Calculated properties

We ran r²SCAN+rVV10//rev-vdW-DF2 on RuCl2* dissociation to RuCl* + Cl* at the (0001) surface of ruthenium (remark: this method puts whole depositions too far uphill) and found that its reaction energy (each species adsorbed separately) is -0.29 eV.
When the reaction [C2H5O]* + Ru(tmm)(CO)3 → [C2H5O]Ru(tmm)(CO)2* + CO (Ru(tmm)(CO)3 = tricarbonyl(trimethylenemethane)ruthenium) at a full inhibitor layer of ethanol (bound by EtOH + OH* → C2H5O* + H2O; 4.7 per nm²), less one molecule per cell, on a-Ta2O5 (4.7 OH/nm²) (simulation cell cross-section 1.27 nm²) is calculated with HSE06-D3(BJ)//r²SCAN+rVV10 (remark: not checked against measurements; one patch of a glass that a learned potential made; the slab has a lower form), the reaction energy (from the separated reactants to the adsorbed products) is 0.90 eV and the reaction energy (from the separated reactants to the separated products) is 1.06 eV.
When the elementary step BH3* + Br* → BH2* + HBr* on Mo(110) is calculated with optB88-vdW//rev-vdW-DF2 (remark: not checked against measurements), the reaction energy (each species adsorbed separately) is 2.39 eV.
We ran r²SCAN+rVV10//rev-vdW-DF2 on the bond-breaking step that turns adsorbed CH3N(CH2)CH3 into adsorbed CH3N(CH)CH3 plus hydrogen adatom on Al/Co-terminated CoAl(110) (remark: not checked against measurements; the slab's lower magnetic state isn't used) and found that its reaction energy (each species adsorbed separately) is -0.28 eV.
When the reaction [CH3O3S]* + Ru(EtCp)2 → EtCp* + [CH3O3S]Ru(EtCp) (Ru(EtCp)2 = bis(ethylcyclopentadienyl)ruthenium) at a full inhibitor layer of methanesulfonic acid (bound by MeSO3H + OH* → CH3SO3* + H2O; 3.4 per nm²), less one molecule per cell, on a-SiO2 (4.1 OH/nm²) (simulation cell cross-section 1.45 nm²) is calculated with ωB97M-V//r²SCAN+rVV10 (remark: not checked against measurements; one patch of a glass that a learned potential made; the slab has a lower form), the reaction energy (from the separated reactants to the adsorbed products) is 2.09 eV and the reaction energy (from the separated reactants to the separated products) is 2.80 eV.
We ran rev-vdW-DF2 on the reaction CH2C(O)CHC(C)O* + O* → CHC(O)CHC(C)O* + OH* on Rh(211) (remark: not checked against measurements) and found that its reaction energy (each species adsorbed separately) is 0.06 eV.
We ran optB88-vdW//r²SCAN+rVV10 on the reaction Hf(MeCp)2Me(OMe) → Hf(MeCp)2(OMe)* + Me* (Hf(MeCp)2Me(OMe) = methoxo(methyl)bis(methylcyclopentadienyl)hafnium) at a full inhibitor layer of trimethoxy(propyl)silane (bound by Si(nPr)(OMe)3 → SiC5H13O2* + CH2O* + ½ H2; 2.0 per nm²) on clean W(110) (simulation cell cross-section 1.48 nm²) (remark: not checked against measurements; a product has no bond to the surface, and might desorb; the inhibitors move aside, over an unknown barrier) and found that its reaction energy (from the separated reactants to the adsorbed products) is -0.38 eV.
We ran HSE06-D3(BJ)//r²SCAN+rVV10 on the reaction O-H* + SiMe2(tBu)(NMe2) → O-SiMe2(tBu)* + HNMe2 (SiMe2(tBu)(NMe2) = (tert-butyl)(dimethylamino)dimethylsilane) on a-HfO2 (6.7 OH/nm²) (simulation cell cross-section 1.19 nm²) (remark: not checked against measurements; one patch of a glass that a learned potential made) and found that its reaction energy (from the separated reactants to the adsorbed products) is -1.53 eV, its reaction energy (from the separated reactants to the separated products) is -1.13 eV and its desorption energy of the gaseous product is 0.40 eV.
When the reaction Ti(CH3CH(CH3)O)(CH3C(CH3)O)* → Ti(CH3CH(CH3)O)* + CH3C(CH3)O* on Si-terminated C49-TiSi2(021) (axes a < c < b) is calculated with rev-vdW-DF2 (remark: this method puts whole depositions too far uphill; the surface itself rearranges), the reaction energy (each species adsorbed separately) is 0.57 eV.
When the reaction MoOF4 → MoOF4* (in which the surface's Si-H bond parts) on 2×1-reconstructed Si(100) with both atoms of each dimer terminated by one H apiece (simulation cell cross-section 1.18 nm²) is calculated with optB88-vdW//r²SCAN+rVV10 (remark: not checked against measurements; other bonds change too; the path was followed in a higher electronic state), the reaction energy (from the separated reactants to the adsorbed products) is -0.76 eV.
We ran ωB97M-V//r²SCAN+rVV10 on the reaction PH2(tBu) → C4H10P* + H* (by P-H scission, with the H going to the surface's N, opening one of the surface's Si-N bonds; PH2(tBu) = (tert-butyl)phosphine) on amorphous Si3N4 with 4.3 NH2 and 4.3 NH per nm² (1.16 nm² cell) (remark: not checked against measurements; its edge-sharing tetrahedra may be unusually reactive; one patch of a glass that a learned potential made; the slab has a lower form) and found that its reaction energy (from the separated reactants to the adsorbed products) is 0.30 eV.